Computed values

## ZrCo2P2 [P-3m1]
PBEsol+DMFT results
largest lasting magnetic moment of any d shell in the paramagnetic regime: 0.141 μB
largest instantaneous d-shell moment m_inst: 1.384 μB
m*/m_band: 1.232

## AlNi6Zr [P4/mmm], -3% isotropic strain within the (110) plane
r2SCAN results
(110) out-of-plane strain: 2.969 %